Computed values

DD-PBE0 on HSE06 geometries gives a titanium interstitial defect in gallium nitride (GaN) (charge +1, spin 3/2, about C3v symmetry, nucleus: Ga with 4 N at 1.84 to 2.05 Å and 1 Ti at 2.34 Å, 2.34 Å from the atom with the most spin, mean of 3 alike) (remark: the ground state is unsure) an e²qQ/h for ⁶⁹Ga of -57.0 MHz and a spin density integrated over the atom's Voronoi cell of 0.060 electrons.